DFT results

## sodium strontium bismuth phosphide Na3Sr3Bi2P (P-62m, hexagonal)
r2SCAN shifted to the HSE06 gap+SOC results
refractive index at long wavelengths: 3.02
electronic permittivity: 9.11
refractive index at 589 nm: 3.66
birefringence at long wavelengths: 0.050
birefringence at 589 nm: 0.577
onset of direct absorption at 1 per μm: 1.15 eV

## high-temperature monoclinic BiPO4
r2SCAN shifted to the HSE06 gap results
refractive index at long wavelengths: 1.92
electronic permittivity: 3.69
refractive index at 589 nm: 1.96
birefringence at long wavelengths: 0.080
birefringence at 589 nm: 0.084
Abbe number: 36

## manganese titanium oxide MnTi2O5 (Cmcm, orthorhombic)
r2SCAN+U shifted to the HSE06 gap results
refractive index at long wavelengths: 2.21
electronic permittivity: 4.89
refractive index at 589 nm: 2.32
birefringence at long wavelengths: 0.146
birefringence at 589 nm: 0.183
Abbe number: 13

## sodium thallium manganese chloride NaTl2MnCl6 (I4/m, tetragonal)
r2SCAN+U+rVV10 shifted to the HSE06 gap results
refractive index at long wavelengths: 2.03
electronic permittivity: 4.13
refractive index at 589 nm: 1.99
birefringence at long wavelengths: 0.128
birefringence at 589 nm: 0.270
onset of direct absorption at 1 per μm: 1.72 eV